Compound	Symmetry	Case	Method	Remark	Result
CsSrF3	R-3c, rhombohedral	K(Cs), 1 in 6	r²SCAN	-	unit-cell edge length a 6.706 Å; c lattice constant 16.25 Å; ⟨dNN⟩ (dopant site, 3-fold coordination) 2.689 Å; relative change in mean atomic volume -1.623 %
Cd2ZnSeTe2	P3m1, trigonal	-	r²SCAN	-	unit-cell edge length a 4.425 Å; c lattice constant 21.83 Å
Pd	Fm-3m	Si substituting for Pd, 1 in 27	r²SCAN	-	unit-cell edge length a 3.896 Å; ⟨dNN⟩ (dopant site, 12-fold coordination) 2.710 Å; relative change in mean atomic volume -0.788 %
Co2Al5	P63/mmc, hexagonal	Pb(Co) (12-fold site), 1 in 8	r²SCAN	-	unit-cell edge length a 7.820 Å; c lattice constant 7.644 Å; ⟨dNN⟩ (dopant site, 12-fold coordination) 2.831 Å; relative change in mean atomic volume 7.126 %
W6PtNi	P4/mmm, tetragonal	Fe(Ni), 1 in 4	r²SCAN	-	unit-cell edge length a 3.952 Å; c lattice constant 7.759 Å; ⟨dNN⟩ (dopant site, 12-fold coordination) 2.764 Å; relative change in mean atomic volume 0.378 %
Sn3Ge4Si5	Cm	Sb substituting for Sn (next to 2 Ge, 1 Si and 1 Sn), 1 in 6	r²SCAN	-	unit-cell edge length a 21.37 Å; cell parameter along the b axis 4.090 Å; c lattice constant 6.706 Å; ⟨dNN⟩ (dopant site, 4-fold coordination) 2.718 Å; relative change in mean atomic volume 0.307 %
Hf3Fe2Ni	P4/mmm, tetragonal	Pt(Ni), 1 in 4	r²SCAN	-	unit-cell edge length a 3.125 Å; c lattice constant 9.606 Å; ⟨dNN⟩ (dopant site, 8-fold coordination) 2.795 Å; relative change in mean atomic volume 1.429 %
Co2PtNi	P4/mmm	-	GGA-PBEsol	-	unit-cell edge length a 3.579 Å; c lattice constant 3.653 Å
Nb3CN2	P21	-	r²SCAN	-	unit-cell edge length a 3.014 Å; cell parameter along the b axis 5.504 Å; c lattice constant 7.967 Å
Zr4GaC2	Cmcm, orthorhombic	-	r²SCAN	-	unit-cell edge length a 3.424 Å; cell parameter along the b axis 11.36 Å; c lattice constant 11.87 Å
SnGe13	Imm2, orthorhombic	-	r²SCAN	-	unit-cell edge length a 4.060 Å; cell parameter along the b axis 28.43 Å; c lattice constant 5.738 Å
BeZn3S2Se2	Cmm2, orthorhombic	-	r²SCAN	-	unit-cell edge length a 7.615 Å; cell parameter along the b axis 7.660 Å; c lattice constant 5.397 Å
L12 Au3Cu	-	Co(Au), 1 in 24	r²SCAN	-	unit-cell edge length a 3.999 Å; ⟨dNN⟩ (dopant site, 12-fold coordination) 2.778 Å; relative change in mean atomic volume -0.955 %
wurtz-stannite Ag2CdGeS4	-	Ga(Ag), 1 in 8	r²SCAN	-	unit-cell edge length a 7.691 Å; cell parameter along the b axis 7.279 Å; c lattice constant 6.596 Å; ⟨dNN⟩ (dopant site, 4-fold coordination) 2.715 Å; relative change in mean atomic volume 0.295 %
MoPt4Ni3	C2/m, monoclinic	-	r²SCAN	-	unit-cell edge length a 5.413 Å; cell parameter along the b axis 5.413 Å; c lattice constant 7.925 Å
zinc-blende CdS	F-43m, cubic	As(S), 1 in 16	GGA-PBEsol	-	unit-cell edge length a 5.847 Å; ⟨dNN⟩ (dopant site, 4-fold coordination) 2.565 Å; relative change in mean atomic volume 0.736 %
Si11C	P3m1	Ge substituting for C, 1 in 4	r²SCAN	-	unit-cell edge length a 3.756 Å; c lattice constant 18.63 Å; mean distance between the dopant and the closest atom 2.343 Å; relative change in mean atomic volume 2.452 %
CdIn2S2Se2	C2	-	HSE06	-	unit-cell edge length a 8.209 Å; cell parameter along the b axis 11.41 Å; c lattice constant 5.835 Å
CdHg2S3	Cmc21	In substituting for Hg, 1 in 12	r²SCAN	-	unit-cell edge length a 12.56 Å; cell parameter along the b axis 7.255 Å; c lattice constant 6.865 Å; ⟨dNN⟩ (dopant site, 4-fold coordination) 2.502 Å; relative change in mean atomic volume 0.943 %
MgPt2Ga2	Pmmn, orthorhombic	-	r²SCAN	doubtful: the k-mesh, or the interpolation on it, may be too coarse	unit-cell edge length a 4.017 Å; c lattice constant 9.687 Å
SrB6	Pm-3m	K substituting for Sr, 1 in 8	r²SCAN	-	unit-cell edge length a 4.193 Å; ⟨dNN⟩ (dopant site, 24-fold coordination) 3.086 Å; relative change in mean atomic volume 0.154 %
Ba2ThAg2Se5	C2/m, monoclinic	-	HSE06	-	unit-cell edge length a 14.47 Å; cell parameter along the b axis 4.391 Å; c lattice constant 10.44 Å; volumetric mass density 6.334 g/cm3; mean nearest-neighbour (NN) spacing 2.810 Å; β (conventional cell) 117.9 degrees
Ba3Cu4P4	P-3m1, trigonal	-	r²SCAN	-	unit-cell edge length a 4.086 Å; c lattice constant 16.68 Å
wurtzite ZnO	P63mc	Hf substituting for Zn, 1 in 18	r²SCAN	-	unit-cell edge length a 3.280 Å; c lattice constant 5.274 Å; ⟨dNN⟩ (dopant site, 4-fold coordination) 1.967 Å; relative change in mean atomic volume 3.373 %